BAl2P2As (space group Imm2, orthorhombic) was studied in PET-OMAD-S (machine-learned potential), where its Debye temperature from elastic constants equals 525.9 K.
Within PET-OMAD-S (machine-learned potential), tungsten digermanide (WGe2) (space group I4/mmm, tetragonal) is found to have a V/N of 14.9 Å3/atom.
Within r²SCAN, In4NPSb2 (space group R3m, rhombohedral) (at 1 GPa) is found to have a V/N of 27.0 Å3/atom.
PtNiSi (space group P63/mmc) was studied in GGA-PBE, where its formation energy equals -0.45 eV atom⁻¹.
Within GGA-PBE, Au2IrV2C5 (space group Imm2, orthorhombic) is found to have a formation energy of 0.46 eV atom⁻¹.
Within PBE+D3(BJ), ZrSnSSe3 (space group P3m1, trigonal) (+1% biaxial strain in the (0001) plane) is found to have a V/N of 24.8 Å3/atom.
Within GGA-PBEsol, VPtNi (space group Imm2, orthorhombic) (-1% uniaxial strain along [100]) is found to have a V/N of 12.6 Å3/atom.
Co2Pd2Ni (space group R3m, rhombohedral) was studied in PET-OMat-S (machine-learned potential), where its isotropic shear modulus μ (Hill approximation) equals 75.05 GPa, its E_VRH equals 198.2 GPa, its C11 equals 313.1 GPa, its C12 equals 136.2 GPa, its C13 equals 110.2 GPa and its C33 equals 315.4 GPa.
α-alane (aluminum trihydride) (-2.4% biaxial strain in the (0001) plane, other dimensions held) was studied in GGA-PBEsol, where its electron effective mass m* equals 0.32 m0.
ordered Hf0.6Ti0.4Te2 (space group P-3m1, trigonal) was studied in GGA-PBE, where its density of electronic states g(E) within roughly 0.4 eV on either side of the Fermi level equals 0.356 states/eV per atom.
Within r²SCAN, cubic SrNbO3 (-1% biaxial strain in the (001) plane) is found to have a density of electronic states g(E) within roughly 0.2 eV on either side of the Fermi level of 0.238 states/eV per atom, an E_strain of 3.468 meV atom⁻¹ and an average in-plane stress (σxx + σyy)/2 (tensile > 0) of -4.124 GPa.
SiGe (space group P3m1) was studied in GGA-PBE, where its minimum optical phonon frequency ω_min at the Γ point (imaginary modes negative) equals 55.28 cm-1.